DFT results

Calculations on Hf3Te2Se (space group R32) with r²SCAN yield a lowest optical phonon at the zone centre (negative if imaginary) of 93.30 cm⁻¹.
With PBEsol, we obtain for a 2D slab of antimony selenide (Sb$_{2}$Se$_{3}$) (remark: doubtful: it relaxed to a cell whose proportions differ from the given one's by over 8%) a calculated band gap of 0.72 eV.